compound  symmetry  theory  mean atomic volume [A^3/atom]
triclinic B₂TeS₂  P1, No. 1  r2SCAN+rVV10  18.9
orthorhombic Mn₃F₈  Cmmm, No. 65  r2SCAN+U  14.4
monoclinic AlScCu₂O₄  C2/m, No. 12  r2SCAN  11.3
tetragonal AgRuV₂  P4/nmm, No. 129  r2SCAN  14.3
Ca3ScAlSb4  Pnma  r2SCAN  29.0
orthorhombic Al₂OsFe₅  Immm, No. 71  r2SCAN  12.4
triclinic TcCCl₇  P1̄, No. 2  r2SCAN+rVV10  23.8
tetragonal Os₄FeWSc₂B₂  P4/mbm, No. 127  r2SCAN  13.3
monoclinic ZrGa₂O₃  P2₁/c, No. 14  r2SCAN  13.8
monoclinic PdNbS₃  C2/m, No. 12  r2SCAN+rVV10  19.2
triclinic Sr₆O₁₄  P1̄, No. 2  r2SCAN  14.9
monoclinic Sc₂Ge₂Te₅  C2/m, No. 12  r2SCAN+rVV10  28.9
triclinic ScAuO  P1̄, No. 2  r2SCAN  14.7
tetragonal WIn₄O₅  I4, No. 79  r2SCAN  16.6
trigonal In₂Ir₃NiCo  P3, No. 143  r2SCAN  16.5
monoclinic CoSrO₂F  P2₁, No. 4  r2SCAN+U  12.6
hexagonal SnZr₆Si₂  P6̄, No. 174  r2SCAN  20.9
triclinic Tm₂GeTe₄  P1, No. 1  r2SCAN+rVV10  31.4
Sc3MoN5  R-3m  r2SCAN  12.6
orthorhombic Ga₂ZnSiS₆  Pna2₁, No. 33  r2SCAN+rVV10  21.0
Mo3As5  P-6m2  r2SCAN+rVV10  17.7
hexagonal Nb₄TiTe₂S₆  P6₃/mmc, No. 194  r2SCAN  19.7
tetragonal CdLa₂S₄  I4̄2d, No. 122  r2SCAN  23.8
tetragonal Pt₅CrNb  I4/mmm, No. 139  r2SCAN  15.2